| crystal | symmetry | case | functional | remark | result |
|---|---|---|---|---|---|
| water attack facilitated by HF(aq) on the SiN_x model cluster Si(NH2)3-NH2 with rupture of the Si–N bond | - | associative pathway, 3 additional explicit waters, etchant concentration 1 mol/L | ωB97M-V/C-PCM//B3LYP-D4 | this method missed its lab check | ΔG of adduct intermediate IM4 with respect to the separate reactants at 25 °C 1.5 kJ mol⁻¹; relative free energy of TS3 (2 H transfers, 25 °C, isolated reactants = 0) 11.1 kJ mol⁻¹; relative Gibbs energy of intermediate 5 (adduct, 25 °C, separated reactants = 0) -52.1 kJ mol⁻¹; relative Gibbs energy of TS4 (Si-N bond breaking, 25 °C, separated reactants set to zero) -23.1 kJ mol⁻¹; free energy of the product complex with respect to the isolated reactants at 25 °C -97.9 kJ mol⁻¹ |
| Pt_Mo defect in a free-standing 2H-MoTe2 monolayer | - | - | HSE06 | the defect holds the carrier little better than the perfect sheet does; such values missed their lab check | transition level ε(-2/-1) measured from the VBM 1.61 eV; transition level ε(-2/-1) measured down from the CBM -0.04 eV; charge-state transition energy E(-1/-2) on the absolute vacuum scale -3.60 eV |
| orthorhombic SiP | Cmc21 | - | rev-vdW-DF2 | not checked against measurements | ΔGf(200 °C) in the harmonic approximation, relative to solid Si and black P -0.145 eV atom⁻¹; ΔGf(300 °C) in the harmonic approximation, relative to solid Si and black P -0.144 eV atom⁻¹; ΔGf(400 °C) in the harmonic approximation, relative to solid Si and black P -0.144 eV atom⁻¹ |
| anatase cell of 8 TiO2 units with gadolinium replacing 1 of the titanium atoms and 1 H in the interstices | - | most stable arrangement identified, P1 cell fully relaxed at 0 GPa, ideal anatase axis convention with a ≤ b | r²SCAN+rVV10 | not checked against measurements; the cell is polar, so this may be a frozen ferroelectric's response; includes local shifts around the defects | ionic polarization calculated from formal charges 6.0 μC cm⁻² |
| amorphous-phase Zr2Al2O7 | - | reaction Al-O + H2O → Al-OH + H-O of one molecule with one Al-O bond, single typical site, bond length 1.82 Å, target Al coordination: 5 O, leaving O coordination: 1 Al and 2 Zr, angles to the bond at O: 108°, 136° | r²SCAN on r²SCAN+rVV10 geometries | the same calculation in r2SCAN+rVV10 missed its lab check on reaction energies; a learned potential made the glass; other bonds change too; the search is unsure in glasses with a metal; the attacked bond doesn't fully break | overall reaction energy from the free gas molecule and guest-free glass to the product (negative if downhill) 0.89 eV |
| hydroxylated α-Al2O3(0001), with 15.3 bridging OH per nm² | - | surface O atom (bonded to 2 Al, and to Al of the adsorbate; accepting an H bond from O; level with the adsorbate-free surface's top heavy atom; one of 2 alike) beside the adsorbed product of the step O-H* + O-AlEt2* → (O)2AlEt* + C2H6 (earlier: AlEt3 monomer binds at O-H and loses Et as C2H6), coverage 0.73 per nm² | PBEsol ΔSCF on r²SCAN+rVV10 geometries | its lab check passed, but had no case like this; the product may have lower forms | oxygen 1s ionisation energy referred to the adsorbate-free surface's vacuum level after calibration against a single measured line 534.02 eV; O 1s CLS relative to the substrate component -0.32 eV |
| monoclinic HfO2 | P21/c | gold atom occupying a hafnium lattice site (Au_Hf), charge +2, spin 1/2, about C1 symmetry, nucleus: Au with 6 O at 1.96 to 2.07 Å, part of the defect, 2.86 Å from the atom with the most spin | r²SCAN on HSE06 geometries | transition-metal guests' couplings missed their lab check | ¹⁹⁷Au isotropic hyperfine coupling constant -3.16 MHz; ¹⁹⁷Au anisotropic hyperfine coupling b (A∥ = a + 2b) 0.09 MHz |
| α-cristobalite SiO2(101) with 4.9 Q³ silanols/nm² | - | C atom (in a molecule with no bond to the surface; bonded to H, O and C) of intact adsorbed butanal, adsorption density 0.61 nm⁻² | r²SCAN ΔSCF on r²SCAN+rVV10 geometries | its lab check passed, but had no case like this; at best metastable, as a reacted form is lower; less sure, as electrons probably drifted into a level that the hole pulls down | carbon 1s ionisation energy referred to the adsorbate-free surface's vacuum level after calibration against a single measured line 293.97 eV |
| c-CH2CH2CH2CH2CH/Co(0001) | - | - | r²SCAN+rVV10//rev-vdW-DF2 | the same calculation in rev-vdW-DF2 missed its lab check | ΔE_form (ref. CH4(g) and H2(g)) 3.81 eV |
| Ag cluster with 2 atoms on θ-TaN(0001), the next N sites being fully occupied by NH | - | energetically preferred 3D or upright adsorption geometry | PBEsol | an idealized termination | shortest Ag-Ag distance in the cluster 2.53 Å; d_min(H_surf) 2.22 Å; cluster charge by Bader (QTAIM) partitioning -0.08 e; cluster-projected net spin moment, Hirshfeld scheme 0.0 μ_B; cluster–support adhesion energy, E_adh (gas-phase cluster fixed in the adsorbed geometry as reference, positive for binding) 0.68 eV |
| NH adsorbed on Si-terminated CoSi2(111) precovered with 16.1 Si per nm² | - | 1.12 nm² cell | optB88-vdW//rev-vdW-DF2 | the same calculation in rev-vdW-DF2 missed its lab check on clean surfaces | ΔE_form (ref. NH3(g) and H2(g)) 0.50 eV; adsorption energy relative to that on the clean surface (positive = destabilized) 0.29 eV |
| gas-phase electron-impact dissociative ionization (AlF3)2 + e⁻ → AlF3⁺ + AlF3 + 2e⁻ | - | - | PBE0-D3(BJ)//ωB97X-D3(BJ) | not checked against measurements | 0 K thermochemical limit for the reaction 16.03 eV |
| Si | - | pair made of platinum at a substitutional site and boron at a substitutional site (Pt_Si–B_Si), charge 0, Cs but nearly C3v symmetry, local vibrational mode: the highest of 2, mainly a stretch of Si-B | r²SCAN | - | mode frequency (harmonic) 613 1/cm; harmonic vibrational frequency (64-site supercell, single k-point) 636 1/cm; harmonic LVM frequency for ¹⁰B instead of ¹¹B at the defect B site 637 1/cm; harmonic frequency with one ²⁸Si atom 2.05 Å from the defect's B replaced by ³⁰Si 610 1/cm |
| amorphous Si3N4 with surface densities of 4.3 NH2 and 4.3 NH per nm² | - | reaction N-H* + Hf(MeCp)2Me2 → N-Hf(MeCp)2Me* + CH4 (Hf(MeCp)2Me2 = dimethylbis(methylcyclopentadienyl)hafnium) at a full inhibitor layer of acetic acid (bound by AcOH + NH2* → C2H3O2* + NH3; 4.3 per nm²), less one molecule per cell,, 1.16 nm² surface unit cell | r²SCAN+rVV10 | not checked against measurements; crowded by its periodic images; its edge-sharing tetrahedra may be unusually reactive; one patch of a glass that a learned potential made; the slab has a lower form | activation energy Ea referenced to the adsorbed state 1.90 eV |
| H/Ni(110) with 23.6 H atoms nm⁻² adsorbed on the originally clean surface | - | surface unit cell of 0.68 nm² | r²SCAN+rVV10 | from a provisional projection; its electronic state is in doubt | mean ICOHP of the intact Ni–Ni back bonds before modification, for surface Ni bonded to 2 H of the added atoms -1.05 eV; final-state average ICOHP of the unbroken back bonds to Ni of surface Ni atoms having 2 added H neighbors -0.90 eV |
| a free-standing (001) film of 10 cation layers cut from rutile (P42/mnm) TiO2 | - | at -2% biaxial strain, bare | r²SCAN+rVV10 | not checked against measurements | cation layer 1 effective coordination number (layers numbered from the higher-vacuum-level side) 3.9; cation layer 2 effective coordination number (layers numbered from the higher-vacuum-level side) 4.8; cation layer 3 effective coordination number (layers numbered from the higher-vacuum-level side) 5.3; cation layer 4 effective coordination number (layers numbered from the higher-vacuum-level side) 5.4; cation layer 5 effective coordination number (layers numbered from the higher-vacuum-level side) 5.5; cation layer 6 effective coordination number (layers numbered from the higher-vacuum-level side) 5.5 |
| gaseous CoMe(CO)4⁺ | - | doublet, cation of: tetracarbonyl(methyl)cobalt | ωB97X-D3(BJ) | - | distance from the Co centre to the nearest ligand C atom 1.897 Å; longest Co–C distance from the central atom to a ligand 2.005 Å; narrowest C–Co–C angle 83 degrees; largest C–Co–C bond angle 171 degrees |
| the gas-phase dissociative ionization e⁻ + SiF2(OEt) → SiF2 + OEt⁺ (rearranged) + 2 e⁻ | - | - | r²SCAN-D4//ωB97X-D3(BJ) | not checked against measurements | 0 K thermochemical limit for the reaction 9.40 eV |
| clean tungsten (110) surface | - | reaction [C2H3O2]* + HfCl4 → Cl* + [C2H3O2]HfCl3* at a full inhibitor layer of acetic acid (bound by AcOH → C2H3O2* + ½ H2; 7.4 per nm²), 1.48 nm² surface unit cell | rev-vdW-DF2//r²SCAN+rVV10 | not checked against measurements; an unconfirmed saddle | ΔETS (vs. separated reactants) 2.16 eV; activation energy Ea referenced to the adsorbed state 2.96 eV |
| free-standing (100) slab of polar orthorhombic (Pca21) ZrO2 with 6 cation layers | - | c as the polar axis, 1 surface oxygen exchanged one-for-one for NH on each side per 26 Å² cell | HSE06 on r²SCAN+rVV10 geometries | not checked against measurements; sensitive to the arrangement of H; the k-mesh can miss a band edge | depth of the bulk conduction band minimum below the mean vacuum level of the two faces 2.01 eV |
| the gas-phase dissociation GaMe(hfac)⁻ → Ga(hfac)⁻ + CH3 | - | hfac: hexafluoroacetylacetonato | ωB97M-V//ωB97X-D3(BJ) | not checked against measurements; a ground state's spin is unsure | 0 K dissociation energy 1.15 eV |
| amorphous In-Ga-Zn oxide (In:Ga:Zn = 1:1:4) | - | interstitial H (charge 0; as H on metal; nearest metals Zn at 1.8 Å, Zn at 2.0 Å, In at 2.4 Å, Zn at 2.6 Å and In at 3.0 Å) | HSE06 on r²SCAN geometries | not checked against measurements; a learned potential made the glass; the structure isn't a minimum in HSE06; this form is never the stable one in HSE06 | standard deviation of the complete electron paramagnetic resonance line shape from hyperfine coupling to indium, gallium and hydrogen nuclei 16.8 mT; residual In, Ga and H hyperfine-induced ESR width without the dominant nucleus (SD of the full spectrum about its centre) 11.2 mT; spin delocalization (participation ratio, fraction of the ~160-atom cell) 0.040 |
| Mg3Pt | P63/mmc | r2SCAN structure | r²SCAN + Boltzmann transport with a constant mean free path | this method missed its lab check; the bands' parts of the mean Hall coefficient nearly cancel, so unequal scattering could change even its sign | nH(295 K) from the magnitude of the mean Hall coefficient 36.7 ×10²² cm⁻³; Hall mobility μH at 295 K per nanometer of mean free path 0.154 cm2/V·s |
| SiF2 adsorbed on Ir(211) | - | - | RPBE//rev-vdW-DF2 | the same calculation in rev-vdW-DF2 missed its lab check | energy of adsorption (negative = exothermic) -2.88 eV; reaction energy to form it from the gases HF, SiH4 and H2 -3.76 eV |